Calculated properties

| crystal | symmetry | system | theory | bulk modulus [GPa] | experimental value |
|---|---|---|---|---|---|
| LaPdAlGa intermetallic | Amm2 | 1 + 1 superlattice | PET-MAD-S 1.6 (machine-learned potential) | 71 | - |
| rock-salt ZrC | Fm-3m | - | PBEsol | 237 | bulk modulus = 223 GPa (cubic, 293 K, polycrystal average from single-crystal data) |
| aluminum gallium nitride (AlGaN2) | P3m1 | 3 + 3 superlattice | PET-MAD-S 1.6 (machine-learned potential) | 192 | - |
| InAl2GaAs2Sb2 | P1 | - | PET-OMat-S (machine-learned potential) | 51 | - |
| Y3AsTe2 | P-3m1 | - | MACE-MPA-0 (machine-learned potential) | 64 | - |
| FeMoCoPt intermetallic | P4/nmm | 1 + 1 superlattice | PET-OMat-S (machine-learned potential) | 190 | - |
| cubic inverse perovskite Sr3SiO | - | - | MACE-MPA-0 (machine-learned potential) | 45 | - |
| Mo2CoNi intermetallic | I4/mmm | - | SevenNet-l3i5 (machine-learned potential) | 272 | - |